Simulation summary

HSE06-D3(BJ)//r²SCAN+rVV10 run on α-PdCl₂(110), reaction Pd(TMEDA)* + 2 Cl* → Pd vacancy + PdCl2(TMEDA)(g) (TMEDA = tetramethylethylenediamine) at a top Pd atom (originally bonded to 4 Cl), 1.55 nm² slab cell (remark: not checked against measurements) finished: energy change on desorption of the etch product = 3.61 eV
binary-encounter-Bethe (BEB) theory on Hartree-Fock orbitals with an ωB97M-V threshold run on gaseous AlCpCl, name: chloro(cyclopentadienyl)aluminium (remark: not checked against measurements) finished: total electron-impact ionization cross section at 50 eV = 16.1 Å², total electron-impact ionization cross section at 70 eV = 16.7 Å², total electron-impact ionization cross section at 100 eV = 16.0 Å², total electron-impact ionization cross section at 200 eV = 12.3 Å², total electron-impact ionization cross section at 500 eV = 7.09 Å², total electron-impact ionization cross section at 1000 eV = 4.26 Å²
ωB97X-D3(BJ) run on initial complex formed between AlF₃ and HI in the gas phase before protolytic cleavage to AlF₂I and HF, S = 0 finished: H-F bond distance (bond that forms during the reaction) = 3.56 Å, Mayer bond order of the H–F bond formed in the reaction = 0.00
r²SCAN run on amorphous InGaZnO₄ with a low mass density of 4.75 g cm⁻³, O atom (bonded to 1 In, 1 Ga and 2 Zn; 2.91 Å from the defect) at an O vacancy holding one H (charge +1; as H on metal; the missing O was bonded to 1 Ga and 2 Zn; nearest metals Ga at 1.8 Å, Zn at 2.1 Å, Zn at 2.8 Å, In at 3.1 Å and Ga at 3.7 Å) (remark: not checked against measurements; a learned potential made the glass; without the cell's charged background, about 0.2 eV higher per unit of positive charge; with the core hole its sign may differ) finished: O 1s binding energy shift in the initial-state approximation, relative to the O mean in the pristine film = 1.02 eV, initial-state O 1s core-level binding energy shift relative to the same atom in the defect-free structure = 0.27 eV